Simulation summary

Compound & Space group & Case & Method & Density of states within about 0.2 eV of the Fermi level [states/eV per atom] \\
\hline
Cu4Ru2La3 (0 1 0) surface & #12 & slab thickness = 6.3 Å & GGA-PBEsol & 0.619 \\
Al4AuPd (1 0 1) surface & #123 & slab thickness = 10.3 Å & GGA-PBEsol & 0.391 \\
Hf5C4N & C2/m & - & GAM & 0.160 \\
InRh2Ba (11-20) surface & #166 & slab thickness = 6.9 Å & r2SCAN meta-GGA & 0.575 \\